DFT results

Compound, Theory, Remark, Vacuum work function of the separated metal slab [eV], Unrelaxed work of adhesion [J/m²]
"interface between crystalline HfWC2 and amorphous Al2O3, interfacial oxygen 2 nm⁻²", DFT (r2SCAN), a learned potential made the glass, 5.159, 2.717